Computed values

Formula; Space group; System; Functional; Remark; Electron affinity [eV]; lab value
LiBa2CuP2; P-6m2; (11-20) surface, 4.3 Å film; DFT (r2SCAN); -; 1.4; -
(001) MoRb2O2S2 surface; C2/c; film 4.2 angstroms in thickness; DFT (PBEsol); -; 2.9; -
Pt2SSe3; Cm; two-dimensional crystal, 1L; BEEF-vdW; doubtful; 4.8; -
Ag2SnS2Te; Cmc21; (100) surface, 6.1 Å film; hybrid DFT (HSE06); -; 3.9; -
BaSnO3; R-3; (11-20) surface, 5.7 Å film; hybrid DFT (HSE06); -; 2.3; BaSnO3 (Pm-3m): electron affinity 3.91 eV
Ag2HgSiSeTe3; Cm; (010) surface, 13.1 Å film; DFT (r2SCAN); -; 4.6; -
InAlAsSb; Pmn21; (100) surface, 15.1 Å film; DFT (LDA); -; 4.3; -
(100) In2BaTe4 surface; I422; film 4.2 angstroms in thickness; DFT (LDA); -; 4.0; -
(010) Ga5P4Sb surface; Cm; film 7.9 angstroms in thickness; hybrid DFT (HSE06); -; 3.9; -
(100) CuThPO surface; P4/nmm; film 7.7 angstroms in thickness; HSEsol; -; 3.0; -
(010) Li3Cs2Br5 surface; C2/m; film 4.3 angstroms in thickness; DFT (PBEsol); -; 1.8; -
(100) PbBa2F6 surface; Immm; film 8.6 angstroms in thickness; HISS; -; 0.6; -